Calculated properties

pyrrole adsorbed on β-Si3N4(0001) with 6.0 F and 6.0 NH per nm², coverage 0.67 per nm², intact by r2SCAN+rVV10 -> shortest nonbonded distance from adsorbate H to surface H 2.10 Å
SiH3(NMe2) adsorbed on Si(111), with one CH3 on each top Si atom, non-dissociative adsorption, θ = 0.87 nm⁻² by r2SCAN+rVV10 -> shortest nonbonded distance from adsorbate H to surface H 2.40 Å, largest change in Si-H bond length on adsorption 0.013 Å
SiH2(NEt2)2 adsorbed on α-cristobalite SiO2(101) with 2.4 OSiMe3 and 2.4 OH per nm², non-dissociative adsorption, θ = 0.61 nm⁻² by r2SCAN+rVV10 (remark: one of several forms of this termination) -> shortest nonbonded distance from adsorbate H to surface H 2.01 Å
SiMe4 adsorbed on TiN(111), with a full layer of NH in the places of the next N, non-dissociative adsorption, θ = 1.08 nm⁻² by r2SCAN+rVV10 (remark: an idealized termination) -> shortest nonbonded distance from adsorbate H to surface H 2.10 Å